| crystal | symmetry | functional | remark | result | lab value |
|---|---|---|---|---|---|
| Ca2GeO4 | Fddd | HSE06 | - | high-frequency dielectric constant 2.97; n 1.72; Δn 0.017; reflectance in the transparent region below the gap 0.071; optical polarizability 9.24 Å³ per formula unit | - |
| W2GdRbO8 | C2/c | r2SCAN and HSE06 | - | high-frequency dielectric constant 3.91; ε0 − ε∞ 8.57; n 1.98; Δn 0.052; reflectance in the transparent region below the gap 0.108; optical polarizability 19.2 Å³ per formula unit | - |
| Mg6GeO8 | Fm-3m | r²SCAN | - | high-frequency dielectric constant 2.99; ε0 − ε∞ 5.71; n 1.73; Δn 0.000; reflectance in the transparent region below the gap 0.072; optical polarizability 14.1 Å³ per formula unit | - |
| monoclinic CaGe2O5 | - | r²SCAN | - | high-frequency dielectric constant 3.54; ε0 − ε∞ 7.78; n 1.88; Δn 0.057; reflectance in the transparent region below the gap 0.093; optical polarizability 9.97 Å³ per formula unit | - |
| MnCaGe | P4/nmm | r2SCAN+U and HSE06 | - | high-frequency dielectric constant 14.4; ε0 − ε∞ 8.02; n 3.79; Δn 0.324; reflectance in the transparent region below the gap 0.339; optical polarizability 12.9 Å³ per formula unit | - |
| In2BaTe4 | P4/nbm | HSE06 | - | high-frequency dielectric constant 7.28; n 2.70; Δn 0.402; reflectance in the transparent region below the gap 0.211; optical polarizability 42.4 Å³ per formula unit | - |
| TiSr3O5 | I4/mcm | r²SCAN | has imaginary modes | high-frequency dielectric constant 3.68; n 1.92; Δn 0.043; reflectance in the transparent region below the gap 0.099; optical polarizability 15.3 Å³ per formula unit; highest infrared-active longitudinal optical mode frequency 847 cm-1 | - |
| SnGaF5 | C2/c | r²SCAN | has imaginary modes | high-frequency dielectric constant 2.79; n 1.67; Δn 0.100; reflectance in the transparent region below the gap 0.063; optical polarizability 8.73 Å³ per formula unit; highest infrared-active longitudinal optical mode frequency 595 cm-1 | - |
| HfMnMgS4 | Imma | r2SCAN and PBEsol+U | - | high-frequency dielectric constant 7.00; ε0 − ε∞ 12.4; n 2.65; Δn 0.309; reflectance in the transparent region below the gap 0.204; optical polarizability 23.8 Å³ per formula unit | - |
| BaOCNI | Pnma | HSE06 | - | high-frequency dielectric constant 3.23; n 1.80; Δn 0.119; reflectance in the transparent region below the gap 0.081; optical polarizability 12.1 Å³ per formula unit | - |
| FeCl2 | C2/m | r2SCAN+U+rVV10 and HSE06 | - | high-frequency dielectric constant 3.34; ε0 − ε∞ 2.76; n 1.83; Δn 0.197; reflectance in the transparent region below the gap 0.086; optical polarizability 6.79 Å³ per formula unit | FeCl2 (lawrencite, R-3m): refractive index 1.567 (at 589 nm) |
| suzukiite (VBaSi2O7) | - | HSE06 | - | high-frequency dielectric constant 2.97; n 1.72; Δn 0.015; reflectance in the transparent region below the gap 0.071; optical polarizability 13.8 Å³ per formula unit | VBaSi2O7 (suzukiite): refractive index 1.739 (at 589 nm, single value) |
| NiCu2O4 | C2/c | r2SCAN+U and HSE06 | - | high-frequency dielectric constant 8.63; ε0 − ε∞ 4.38; n 2.94; Δn 0.667; reflectance in the transparent region below the gap 0.242; optical polarizability 11.6 Å³ per formula unit | - |
| CoBa3O4 | C2/c | HSE06 | - | high-frequency dielectric constant 3.98; n 1.99; Δn 0.076; reflectance in the transparent region below the gap 0.110; optical polarizability 17.7 Å³ per formula unit | - |
| V3InO9 | C2/c | HSE06 | - | high-frequency dielectric constant 3.35; n 1.83; Δn 0.034; reflectance in the transparent region below the gap 0.086; optical polarizability 22.8 Å³ per formula unit | - |
| C3H8CaNO7P | P21 | r2SCAN and r2SCAN+rVV10 | - | high-frequency dielectric constant 2.56; ε0 − ε∞ 2.91; n 1.60; Δn 0.073; reflectance in the transparent region below the gap 0.053; optical polarizability 15.4 Å³ per formula unit | - |
| BiMg3Sb | P-1 | r2SCAN and r2SCAN+rVV10 | - | high-frequency dielectric constant 9.29; ε0 − ε∞ 4.73; n 3.05; Δn 0.015; reflectance in the transparent region below the gap 0.256; optical polarizability 26.5 Å³ per formula unit | - |
| Y2Ag3ScS6 | C2/m | r²SCAN | has imaginary modes | high-frequency dielectric constant 6.62; n 2.57; Δn 0.190; reflectance in the transparent region below the gap 0.194; optical polarizability 41.2 Å³ per formula unit; highest infrared-active longitudinal optical mode frequency 365 cm-1 | - |
| Ba2Nd2Fe4O11 | Cmmm | r2SCAN+U and HSE06 | - | high-frequency dielectric constant 5.11; ε0 − ε∞ 23.5; n 2.26; Δn 0.047; reflectance in the transparent region below the gap 0.150; optical polarizability 33.6 Å³ per formula unit | - |
| In2ZnMgF6 | Fm-3m | HSE06 | - | high-frequency dielectric constant 3.47; n 1.86; Δn 0.000; reflectance in the transparent region below the gap 0.091; optical polarizability 14.8 Å³ per formula unit | - |
| PtZnBa3O6 | R-3c | r²SCAN | - | high-frequency dielectric constant 4.69; ε0 − ε∞ 10.5; n 2.16; Δn 0.122; reflectance in the transparent region below the gap 0.135; optical polarizability 22.3 Å³ per formula unit | - |
| CoTeO4 | P2_1/c | r2SCAN+U and HSE06 | - | high-frequency dielectric constant 4.36; ε0 − ε∞ 7.45; n 2.09; Δn 0.094; reflectance in the transparent region below the gap 0.124; optical polarizability 8.49 Å³ per formula unit | - |
| MgGe2Te3 | Immm | HSE06 | - | high-frequency dielectric constant 30.3; n 5.50; Δn 1.646; reflectance in the transparent region below the gap 0.479; optical polarizability 34.2 Å³ per formula unit | - |
| alpha-KB3H8 | - | r²SCAN | - | high-frequency dielectric constant 2.50; ε0 − ε∞ 2.79; n 1.58; Δn 0.077; reflectance in the transparent region below the gap 0.051; optical polarizability 9.38 Å³ per formula unit | - |
| Ge2SiSe4 | P2_1/c | HSE06 | - | high-frequency dielectric constant 7.78; n 2.79; Δn 0.474; reflectance in the transparent region below the gap 0.223; optical polarizability 29.9 Å³ per formula unit | - |
| monoclinic Mo3Sm2O12 | - | HSE06 | - | high-frequency dielectric constant 3.80; n 1.95; Δn 0.045; reflectance in the transparent region below the gap 0.104; optical polarizability 27.4 Å³ per formula unit | - |
| Al2Se2S | Imm2 | HSE06 | - | high-frequency dielectric constant 5.04; n 2.25; Δn 0.051; reflectance in the transparent region below the gap 0.147; optical polarizability 16.3 Å³ per formula unit | - |
| Ho2O2CN2 | P-3m1 | HSE06 | - | high-frequency dielectric constant 3.68; n 1.92; Δn 0.290; reflectance in the transparent region below the gap 0.099; optical polarizability 10.7 Å³ per formula unit | - |
| MoHoSr2O6 | P2_1/c | r2SCAN+U and HSE06 | - | high-frequency dielectric constant 4.51; ε0 − ε∞ 23.1; n 2.12; Δn 0.044; reflectance in the transparent region below the gap 0.129; optical polarizability 17.8 Å³ per formula unit | - |
| BaCaAuSb | F-43m | r2SCAN and r2SCAN+rVV10 | - | high-frequency dielectric constant 19.3; ε0 − ε∞ 13.6; n 4.39; Δn 0.000; reflectance in the transparent region below the gap 0.395; optical polarizability 24.9 Å³ per formula unit | - |
| Ag2S | Cmcm | r²SCAN | - | high-frequency dielectric constant 8.25; ε0 − ε∞ 3.82; n 2.87; Δn 0.294; reflectance in the transparent region below the gap 0.234; optical polarizability 10.3 Å³ per formula unit | Ag2S (P21/c): refractive index 3.55 (at 589 nm, only one index listed) |
| MnSbS2Br | C2/m | r2SCAN+rVV10 and PBEsol+U | - | high-frequency dielectric constant 8.72; ε0 − ε∞ 21.4; n 2.95; Δn 0.524; reflectance in the transparent region below the gap 0.244; optical polarizability 19.6 Å³ per formula unit | - |